revPBE+D3(BJ) run on NaBiS2 (space group R-3m), (11-20) surface, 12.0 Å film finished: ionization energy = 4.7 eV
DFT (LDA) run on In2Cu3ScO6 (space group C2/m, No. 12), (010) surface, slab thickness = 14.8 Å finished: ionization energy = 4.7 eV
DFT (r2SCAN) run on Mg4SiGe (space group P4/mmm), (101) surface, 7.2 Å film finished: ionization energy = 3.4 eV
PBE+D3(BJ) run on ordered W0.5Mo0.5S1.25Te0.75 (space group Cm, No. 8), isolated sheet, number of layers: 2 (remark: doubtful) finished: ionization energy = 4.7 eV
DFT (LDA) run on ordered PbZr0.5Ti0.5O3 (space group Amm2, No. 38), (010) surface, slab thickness = 8.0 Å finished: ionization energy = 5.3 eV
DFT (LDA) run on AgBiO2 (space group C2/m), (010) surface, 5.3 Å film finished: ionization energy = 5.1 eV
PBE+U run on ordered Zr0.5Ti0.5O2 (space group P2/c, No. 13), (001) surface, slab thickness = 10.2 Å finished: ionization energy = 5.9 eV
DFT (PBE) run on rhombohedral LN (space group R3c, No. 161), (11-20) surface, slab thickness = 7.8 Å finished: ionization energy = 7.2 eV